Calculated properties

We ran r2SCAN on Sb solute in Ru and found that its slope of SFE versus solute concentration is -41.805 mJ/m² per at.%, its SFE of the solute-free matrix is 702.062 mJ/m² and its solute relaxation volume is 5.921 Å³. We ran r2SCAN on I in Ru and found that its slope of SFE versus solute concentration is -46.868 mJ/m² per at.%, its SFE of the solute-free matrix is 702.062 mJ/m² and its solute relaxation volume is 7.197 Å³. We ran r2SCAN on As solute in Cu and found that its slope of SFE versus solute concentration is -7.834 mJ/m² per at.%, its SFE of the solute-free matrix is 51.074 mJ/m² and its solute relaxation volume is 5.120 Å³. We ran r2SCAN on Sc solute in Ru and found that its slope of SFE versus solute concentration is -36.652 mJ/m² per at.%, its SFE of the solute-free matrix is 702.062 mJ/m² and its solute relaxation volume is 4.903 Å³.